r2SCAN molecular dynamics predicts that the recoil ejection of F from the surface of clean W(110) surface after addition of 3.5 F/nm² (individual trajectory of fluorine recoiling perpendicularly outward from the very top of the slab, initial kinetic energy 5.498 eV, 2 F–W bonds to the surface, 0 K, 0.85 nm² cell) has a height of the F atom above its initial position at 7.44 fs of 0.54 Å, a height of the F atom above its initial position at 16.12 fs of 1.07 Å, a height of the F atom above its initial position at 24.89 fs of 1.51 Å, a height of the F atom above its initial position at 37.8 fs of 2.04 Å, a height of the F atom above its initial position at 53.1 fs of 2.57 Å and a height of the F atom above its initial position at 67.26 fs of 3.01 Å. r2SCAN molecular dynamics predicts that the recoil ejection of F from the surface of initially bare Si(100), with buckled dimers (p(2×2)), then modified (added F: 5.1 per nm²) (kick along the outward normal to the F atom, which has 1 F-Si bond to the surface and is outermost, 1.18 nm² cell at 0 K, one trajectory after a recoil of 6.887 eV) has a height of the F atom above its initial position at 6.74 fs of 0.53 Å, a height of the F atom above its initial position at 14.88 fs of 1.06 Å, a height of the F atom above its initial position at 25.3 fs of 1.58 Å, a height of the F atom above its initial position at 36.26 fs of 2.02 Å and a height of the F atom above its initial position at 52.2 fs of 2.53 Å. r2SCAN molecular dynamics predicts that the recoil ejection of F from the surface of initially clean TiN(100) with 11.2 F atoms added per nm² (PKA: outermost F with 1 F–Ti bond to the surface, E_PKA = 6.43 eV, direction: outward normal, cell: 0.71 nm², temperature: 0 K, one trajectory) has a height of the F atom above its initial position at 7.01 fs of 0.53 Å, a height of the F atom above its initial position at 15.71 fs of 1.06 Å, a height of the F atom above its initial position at 25.03 fs of 1.50 Å, a height of the F atom above its initial position at 39.22 fs of 2.03 Å and a height of the F atom above its initial position at 55.82 fs of 2.56 Å.